formula, space group, case, functional, remark, result
MnS4Sb2, No. 2, "phosphorus substituting for sulfur (P_S) (site 4 of 4), 1 in 16", MS2, not the ground state, net spin moment of the cell 19 μB; largest spin moment on one atom 4.344 μB
O6Pb3Sn, No. 148, "indium substituting for lead (In_Pb) (site 1 of 2), 16.7% In", LDA, "doubtful: the moment doesn't fit the electron count, so bands are partly filled on this k-mesh", net spin moment of the cell 0.601 μB; largest spin moment on one atom 0.069 μB
hexagonal InNi3, -, "antimony substituting for indium (Sb_In), 1 in 6", r2SCAN, doubtful, net spin moment of the cell 2.981 μB
Br6Rb2Zr, No. 87, "barium substituting for rubidium (Ba_Rb), 1 in 8", TASK, -, net spin moment of the cell 1 μB; largest spin moment on one atom 0.196 μB
sulvanite-type Cu3Te4V, -, "tungsten substituting for vanadium (W_V), 1 in 4", r2SCAN, -, net spin moment of the cell 1 μB; largest spin moment on one atom 0.651 μB
AgF6KRu, No. 149, "neutral hydrogen interstitial defect (H_i), 27-atom cell", r²SCAN+D3(BJ), -, net spin moment of the cell 5 μB; largest spin moment on one atom 1.307 μB
YLuO3, Cm, "N substituting for O (site 7 of 9), 1 in 18", PBEsol, -, net spin moment of the cell 1 μB; largest spin moment on one atom 0.563 μB
CaCl6CsMn, No. 5, "neutral interstitial chlorine (Cl_i), 27-atom cell", r²SCAN+rVV10, -, net spin moment of the cell 11 μB; largest spin moment on one atom 3.744 μB
BiCuO2, No. 2, "nickel substituting for copper (Ni_Cu) (site 2 of 2), 1 in 6", PBEsol, doubtful: it relaxed to a cell whose proportions differ from the given one's by over 8%, net spin moment of the cell 1 μB; largest spin moment on one atom 0.802 μB
Hg3AsS4Br, P63mc, "In substituting for Hg, 1 in 12", r²SCAN+D4, doubtful, net spin moment of the cell 0.111 μB; largest spin moment on one atom 0.029 μB
baddeleyite-type TiO2, P21/c, "Ge substituting for O (3-fold site), 6.25% Ge", r2SCAN, -, net spin moment of the cell 2 μB; largest spin moment on one atom 0.348 μB
Cd2In2O5, No. 160, "neutral indium vacancy defect (Vac_In) (5-fold site), 36-atom cell", r2SCAN, -, net spin moment of the cell 3 μB; largest spin moment on one atom 0.461 μB
BaO6Sc2Zr, No. 31, "yttrium substituting for barium (Y_Ba), 1 in 4", r2SCAN, -, net spin moment of the cell 1 μB; largest spin moment on one atom 0.246 μB
Ge2N8Si3Sn, No. 166, "oxygen substituting for nitrogen (O_N) (next to 1 Ge and 3 Si), 1 in 16", PBEsol, "doubtful: the moment doesn't fit the electron count, so bands are partly filled on this k-mesh", net spin moment of the cell 0.536 μB; largest spin moment on one atom 0.092 μB
F6FrRh, No. 148, "chlorine substituting for fluorine (Cl_F), 1 in 18", r2SCAN, -, net spin moment of the cell 6 μB; largest spin moment on one atom 1.119 μB
C4LaN8RbSi, No. 82, "neutral nitrogen vacancy defect (Vac_N) (3-fold site), 30-atom cell", AM05, -, net spin moment of the cell 1 μB; largest spin moment on one atom 0.362 μB
F5InZn, No. 15, "selenium substituting for fluorine (Se_F) (site 1 of 3), 1 in 20", AM05, -, net spin moment of the cell 1 μB; largest spin moment on one atom 0.517 μB
Bi2Se3O10, C2/c, "Cd substituting for Bi, 1 in 4", PBEsol, -, net spin moment of the cell 1 μB; largest spin moment on one atom 0.178 μB
wolframite-type MoNiO4, -, "lithium substituting for nickel (Li_Ni), 1 in 4", WC, not the ground state, net spin moment of the cell 5.035 μB; largest spin moment on one atom 1.255 μB
Cl2MgO8, No. 14, "fluorine substituting for oxygen (F_O) (site 4 of 4), 1 in 32", r²SCAN+rVV10, -, net spin moment of the cell 1 μB; largest spin moment on one atom 0.240 μB
K2NiF4-type Ca2O4Si, -, "gold substituting for silicon (Au_Si), 1 in 5", r2SCAN, -, net spin moment of the cell 1 μB; largest spin moment on one atom 0.443 μB
HP-clinoenstatite MgO3Si, -, "iron substituting for silicon (Fe_Si), 25% Fe", r2SCAN, -, net spin moment of the cell 4 μB; largest spin moment on one atom 3.045 μB
Cl3Re, No. 166, "sulfur substituting for chlorine (S_Cl) (site 3 of 3), 1 in 18", rVV10, -, net spin moment of the cell 1 μB; largest spin moment on one atom 0.322 μB
Ba2LaO6Ta, No. 12, "indium substituting for tantalum (In_Ta), 1 in 4", PBEsol, "doubtful: the moment doesn't fit the electron count, so bands are partly filled on this k-mesh", net spin moment of the cell 0.677 μB; largest spin moment on one atom 0.140 μB